{"compound": "Si", "system": "N-Ni pair (N_Si–Ni_i), spin state with total moment 1 μB for defect charge 0 and 0 μB for defect charge -1", "method": "HSE06 + one-dimensional multiphonon theory", "remark": "from an extrapolated curve; other routes probably dominate; such values missed their lab check badly, and real capture can be far faster", "direct multiphonon-emission cross section for valence-band hole capture at room temperature, q = -1 [cm²]": 1e-16, "direct multiphonon-emission cross section for valence-band hole capture at 150 K, q = -1 [cm²]": 4.9e-18, "direct multiphonon-emission cross section for valence-band hole capture at 450 K, q = -1 [cm²]": 6.2e-16, "hole capture coefficient Cp at room temperature by direct multiphonon capture, initial charge state -1 [cm³/s]": 1.6e-09, "Ea of the hole-capture cross-section σp(T) around 300 K (initial charge state q = -1) [eV]": 0.12}
{"compound": "cubic BN", "system": "native N interstitial (N_i), spin state with total moment 1 μB for defect charge 0 and 0 μB for defect charge -1", "method": "r2SCAN + one-dimensional multiphonon theory with HSE06 coupling", "remark": "the carrier changes its orbital on the way; from an extrapolated curve; other routes probably dominate; such values missed their lab check badly, and real capture can be far faster", "direct multiphonon-emission cross section for valence-band hole capture at room temperature, q = -1 [cm²]": 4.3e-20}
{"compound": "gas-phase formation of Ta(CH3S)I4 and HI from TaI5 and CH3SH by protonolysis", "method": "transition-state theory with Eckart tunneling on r2SCAN-D4//ωB97X-D3(BJ)", "remark": "the same calculation in ωB97M-V missed its lab check on rates", "log10(k∞/cm³ molecule⁻¹ s⁻¹) at 100 °C": -16.7, "log10(k∞/cm³ molecule⁻¹ s⁻¹) at 200 °C": -16.3, "log10(k∞/cm³ molecule⁻¹ s⁻¹) at 300 °C": -16.0, "log10(k∞/cm³ molecule⁻¹ s⁻¹) at 400 °C": -15.7}
{"compound": "Ni-site Sb in amorphous Ni50Ta50", "system": "site average", "method": "PBEsol on r2SCAN geometries", "remark": "not checked against measurements; a learned potential made the glass; some hops end in hardly any well; only 2 sites gave a value; sites were chosen for an easy hop of the host's atom", "vacancy-mediated migration barrier into an adjacent Ni vacancy [eV]": 1.42}
{"compound": "TSA/clean Al(111)", "system": "molecular adsorption, coverage 0.91 nm⁻²", "method": "r2SCAN+rVV10", "remark": "this method missed its lab check", "adsorption energy, defined as E(adsorbate/surface) − E(surface) − E(free adsorbate) [eV]": -0.49}
{"compound": "amorphous In-Ga-Zn-O (In:Ga:Zn = 2:1:3)", "system": "O atom (of a hydroxyl; neighbours In at 2.12 Å (which has 5 O), Zn at 2.24 Å (5 O), In at 2.28 Å (6 O); H at 1.009 Å; 1.01 Å from the defect) at interstitial H (charge +1; as a hydroxyl; nearest metals Zn at 2.5 Å, In at 2.7 Å, In at 2.7 Å, In at 2.7 Å and Zn at 2.9 Å), 1 eV broadening applied, energy calibrant: measured ZnO peak", "method": "LAK with a full core hole on r2SCAN geometries", "remark": "such values missed their lab check; a learned potential made the glass; includes a lasting rearrangement of the glass", "E_onset (O K-edge, σ = 0.25 Mb) [eV]": 532.97, "O K-edge XAS centroid (528–548 eV) [eV]": 539.30, "X-ray absorption peak energy Ep (O K edge, 1st of 2 peaks) [eV]": 535.5, "energy of the 2nd of 2 maxima in the oxygen K-edge X-ray absorption spectrum [eV]": 539.5}
{"compound": "an extra Rh atom in amorphous ZnSnO3", "system": "mean over cells' lowest sites", "method": "r2SCAN+rVV10 on r2SCAN geometries", "remark": "not checked against measurements; a learned potential made the glass; charge or spin leaves the guest in some cells; a charge between them is left out, as it didn't stay on the guest; inside a band", "transition level (+3/−1) above Ev [eV]": 1.40}
{"compound": "reaction Al(EtCp)I* → Al(EtCp)* + I* on Al-terminated NiAl(100)", "method": "rev-vdW-DF2", "remark": "close to its periodic image, so may depend on the cell's size", "d(Al–I) at the transition state for the bond being cleaved [Å]": 3.36, "magnitude of the imaginary frequency at the transition state in the rigid-slab approximation [cm^-1]": 19, "net atomic Bader charges summed over the adsorbate in the transition state [e]": -3.16, "ΔZPE‡ (forward) [eV]": -0.02}